Calculated properties

Formula  Symmetry  System  Method  Remark  Result
Si substituting for Al at the coincidence interface of Al-terminated θ-CuAl2(001) with two sheets of graphene  -  solute density one per 1.08 nm², 3:20 coincidence cell, 15° rotation, graphene strained by 3.5% and -0.4%  r2SCAN+rVV10  the same calculation in r2SCAN missed its lab check; an idealized interface, with no sites tried inside the graphene  solute-induced change in the work of separation per solute atom in the Rice-Wang model, solute on the CuAl2 side after fracture (negative = embrittling) 0.03 eV; segregation-induced change in W_sep per unit area (solute staying on the CuAl2 fracture surface) 0.00 J/m²
a-MgAl2O4  -  reaction Al-O + H2O → Al-OH + H-O of one molecule with one Al-O bond, breaking one 1.83 Å bond, chosen for its low saddle-point energy, between an attacked Al with 4 O ligands and a leaving O linking 3 Al at 112° and 131° to the bond  r2SCAN+rVV10  not checked against measurements; a learned potential made the glass; other bonds change too; the search is unsure in glasses with a metal; includes a lasting rearrangement of the glass  insertion energy of the intact molecule from the gas phase to a site beside the bond in the empty glass -0.21 eV
initially bare CoSi2(111), ending in a Si-Co-Si trilayer, after adsorbing 24.6 H per nm²  -  1.10 nm² cell  r2SCAN+rVV10  a rebuilt layer, which a real surface needn't reach; from a provisional projection  ICOHP before modification, averaged over the intact back bonds between Co and lifted surface Si bound to 3 added H -2.45 eV; ICOHP on the modified surface averaged over the intact backbonds to Co neighbors of a raised surface Si bearing 3 added H -1.76 eV
SiC  F-43m  inclusion of four hexagonally stacked layers on (111), both faces together  PBEsol on r2SCAN geometries  -  change in electron potential energy across the fault in the direction of the cation face 0.488 eV
gas-phase reaction GaH2(NEtMe) → GaH + HNEtMe  -  -  ωB97M(2)//PBE0-D3(BJ)  not checked against measurements  ΔH_298K for the reaction 119.3 kJ mol⁻¹
wurtzite AlN with Lu on 8.33% of the cation sites  -  (0001) film at +3% biaxial strain, one quasi-random Al44Lu4N48 cell  GGA-PBEsol  not checked against measurements  unit-cell edge length a 3.260 Å; unit-cell parameter c 4.890 Å
a Ge dangling bond (backed by two Ge and one O) with B in place of the Ge near the interface of Al2O3 on Ge(001)  -  0.8 Å into the Ge from interface 1, the upper (001) face of Ge against Al2O3  HSE  one site in one model; the defect moves or rebonds away from this site  net spin moment, q = -1 1 Bohr magnetons; distance from the B atom to its nearest bonded neighbor, O, in the -1 charge state 1.281 Å; atomic charge of B in the intrinsic atomic orbital basis, charge state -1 0.09 e; peak single-atom spin from Hirshfeld population analysis, on Ge, in the -1 charge state 0.43 Bohr magnetons
amorphous Si44N62H26 (a model of SiN:H at 20 at.% H concentration)  -  reaction Si-H + HF → Si-F + H2 of one molecule with one Si-H bond, single representative bond, r = 1.47 Å, attacked Si: r(Si-H) = 1.47 Å, r(Si-N) = 1.72/1.75/1.85 Å, leaving H: bound to 1 Si  r2SCAN+rVV10  the glass is a bond-switching model  calculated electronic gap of the cell at k = 0 before the gas molecule enters 4.00 eV; calculated Γ-point band gap of the supercell in the pre-reaction complex 4.01 eV; calculated zone-center band gap of the transition-state supercell 3.94 eV; calculated Eg(Γ) of the product cell 4.00 eV
short-circuited metal-insulator-metal stack of hexagonal wurtzite AlN(0001) with NbO2-terminated SrNbO3(001) on both sides  -  8 cation planes thick, cubic perovskite SrNbO3 strained to fit the film, abrupt single-domain model, at the interface that the polarization points toward  r2SCAN+rVV10  not checked against measurements; the electrode is strained by up to 5.7%; an electrode reconstructed  areal density of Al(film)–O(electrode) contacts 8.0 per nm²; closest Al(film)···O(electrode) contact 1.80 Å; interatomic distance averaged over Al(film)···O(electrode) contacts 1.83 Å; areal density of Al(film)–Nb(electrode) contacts 17.3 per nm²; closest Al(film)···Nb(electrode) contact 2.74 Å; interatomic distance averaged over Al(film)···Nb(electrode) contacts 3.10 Å
perovskite polymorph of CaHfO3  -  (111) epilayer with +2% biaxial strain, sp. gr. P21/c  HSE06 on r2SCAN+rVV10 geometries  not checked against measurements  calculated electronic band gap 6.12 eV
aqueous cleavage of the Si-O bond of Si(OH)2-O in the ring Si(OH)2O(Si(OH)2O)2 (a cluster model of strained SiO2) by acid hydrolysis with H3O⁺  -  3 extra explicit H2O, [etchant] = 1 M, associative pathway  ωB97M-V/SMD//B3LYP-D4  this method missed its lab check; probably too high, as the hydronium must stay beside the bond  product-complex free energy at 25 °C, referenced to the free reactants 38.3 kJ mol⁻¹
H2O2-induced oxidation in water of the Ga–P linkage in a GaCl2(H2O)–PH2 cluster representing GaP  -  extra explicit H2O: 3, etchant: 1 mol/L, reaction type: multistep oxidation  LC-ωPBE-D3(BJ)/SMD//B3LYP-D4  this method missed its lab check; in ωB97M-V/SMD it lies below a neighboring minimum, so is no barrier from that side; includes the metal's uptake of water; the metal may hold too few waters  relative free energy of the second transition structure (H transfer) at 25 °C, with the sum of the isolated reactants set to zero -335.7 kJ mol⁻¹
Ti2N  P42/mnm  carbon interstitial (C(i)), C pushes one N aside and takes its lattice position, CH4/H2 atmosphere at 1 bar of each gas, barring compound formation  RPBE on rescaled r2SCAN geometries  not checked against measurements; the lowest interstitial has a host atom off its site, which may take a high barrier to reach; in the undisturbed crystal it would dissolve less, bind to vacancies much more strongly and perhaps move faster; beyond the dilute limit, so only a formal value  log10 of the carbon solubility (atoms per host atom) at 400 °C 0.7; log10 of the carbon solubility (atoms per host atom) at 800 °C 2.8
Cu (111), bare  -  (cyclopentadienyl)tris(dimethylamido)hafnium adsorbed on a full inhibitor layer of acetylacetone (enol) (bound by Hacac → C5H7O2* + ½ H2; 2.7 per nm²), 1.48 nm² supercell  optB88-vdW//r2SCAN+rVV10  not checked against measurements; the inhibitors move aside, over an unknown barrier  molecular ΔE_ads (negative for binding) -1.02 eV
polar orthorhombic (Pca21) HfO2 with Pb on 6.25% of the cation sites and compensating vacancies on 3.12% of the O sites  -  σ = 0, Hf30Pb2O62 SQS (one configuration), monodomain, direction 1 = longest axis, direction 3 = +P defined from the fluorite structure  r²SCAN  not checked against measurements  e33 piezoelectric coefficient -1.16 C/m2; e31 piezoelectric coefficient -1.88 C/m2; e32 piezoelectric coefficient -1.62 C/m2; e15 piezoelectric coefficient -0.32 C/m2; e24 piezoelectric coefficient 0.53 C/m2
hydrogen-covered Si0.75Ge0.25 (001) surface with 2×1 periodicity, apart from the reaction site, with in-plane lattice constrained to silicon (ε = −1.0%)  -  reaction SiH2Cl2(g) → SiH2Cl* + Cl* (dissociative adsorption) at the two atoms of one dimer (bare Si and bare Si), 2.36 nm² surface cell  transition-state theory on ωB97M-V//r2SCAN+rVV10  r2SCAN+rVV10 missed its lab check on barriers; one random arrangement of the alloy  common logarithm of the barrier-crossing frequency per free site, in s⁻¹, from the gas at 1 Torr and 400 °C 3.7; common logarithm of the barrier-crossing frequency per free site, in s⁻¹, from the gas at 1 Torr and 600 °C 3.2; common logarithm of the barrier-crossing frequency per free site, in s⁻¹, from the gas at 1 Torr and 800 °C 2.9; common logarithm of the barrier-crossing frequency per free site, in s⁻¹, from the gas at 1 Torr and 1000 °C 2.7; common logarithm of the rate constant in s⁻¹ for the adsorbed reactant to cross the barrier at 400 °C 10.9; common logarithm of the rate constant in s⁻¹ for the adsorbed reactant to cross the barrier at 600 °C 11.1